Crystal	Space group	System	observed	Method	Polycrystalline longitudinal sound velocity [km/s]	Polycrystalline transverse sound velocity [km/s]	Debye temperature from elastic constants [K]
Sr4Se3S	Pm-3m	-	-	PBEsol	4.455	2.624	281.5
zinc-blende AlP	F-43m	-4.5% biaxial strain in the (001) plane	unstrained AlP (F-43m): Debye temperature = 687 K (300 K)	PBEsol	8.078	4.165	516.2
Na4H3Cl	Pm-3m	-	-	PBEsol	5.491	3.328	424.3
w-BN	P63mc	+3% shear strain between [1-100] and [0001]	unstrained BN (w-BN (wurtzite), P63mc): Debye temperature = 1460 K; unstrained BN (wurtzite, P63mc): longitudinal speed of sound = 16000 m/s, or 16 km/s (orientational average, inelastic X-ray scattering), transverse speed of sound = 11.45 km/s (orientational average, inelastic X-ray scattering)	PBEsol	16.08	10.55	1906
normal spinel MgAl2O4	-	-	longitudinal speed of sound = 9.956 km/s (spinel, single crystal, 298 K, natural ordered spinel, isotropic average from single-crystal elastic constants, resonant ultrasound), transverse speed of sound = 5.65 km/s (spinel), Debye temperature = 863 K (spinel, single crystal, 298 K, from elastic constants, Hill average from single-crystal elastic constants, ultrasonic pulse)	PET-OMat-S (machine-learned potential)	9.555	5.431	841.6
TiNbC2	P4/mmm	-	-	PBEsol	9.405	5.684	854.4
TaNbAl6	Cmmm	-	-	PBEsol	7.004	4.367	573.1
B2 NiAl	Pm-3m	-	-	PET-OMAD-S (machine-learned potential)	6.262	3.186	467.8
B2NP	P-4m2	-1.5% biaxial strain in the (001) plane	-	PBEsol	12.90	8.168	1319
Sc3RhAu2	P-3m1	-	-	PBEsol	4.252	1.949	249.2
C15 CaIr2	-	-	-	PET-OMAD-S (machine-learned potential)	4.379	2.212	284.6
NbO	Pm-3m	-	Debye temperature = 657 K (ordered defect NaCl, calorimetric, extrapolated to 0 K)	PET-OMAD-S (machine-learned potential)	7.307	3.993	574.5